Computed values

We ran an independent-particle absorption spectrum (r2SCAN, shifted to HSE06's gap) on orthorhombic SiC (Pnma) (gap: HSE06, wavelength: 589, thickness: 500) and found that its calculated absorption onset offset E_onset − Eg is 1.49 eV, its refractive index at a wavelength of 589 nm is 2.57 and its Δn(589 nm) is 0.062. Measurements on SiC (α (4H or 6H)) find a size of the birefringence of 0.043 (single crystal, at 589 nm). Measurements on SiC (α, wurtzite, P63mc) find a refractive index of 2.65 (300 K).
When ilmenite CdSnO3 (R-3) (gap: HSE06, wavelength: 589, thickness: 500) is calculated with an independent-particle absorption spectrum (r2SCAN, shifted to HSE06's gap), the calculated absorption onset offset E_onset − Eg is 0.47 eV, the refractive index at a wavelength of 589 nm is 2.04 and the Δn(589 nm) is 0.024.
When orthorhombic perovskite ScVO₃ (gap: HSE06, wavelength: 589, thickness: 500) is calculated with an independent-particle absorption spectrum (r2SCAN, shifted to HSE06's gap), the calculated absorption onset offset E_onset − Eg is 0.04 eV, the refractive index at a wavelength of 589 nm is 2.79 and the Δn(589 nm) is 1.000.
When Rb2Mg2SbAs (P4mm) (gap: HSE06, wavelength: 589, thickness: 500) is calculated with an independent-particle absorption spectrum (r2SCAN, shifted to HSE06's gap), the calculated absorption onset offset E_onset − Eg is 0.13 eV, the refractive index at a wavelength of 589 nm is 3.04 and the Δn(589 nm) is 0.015.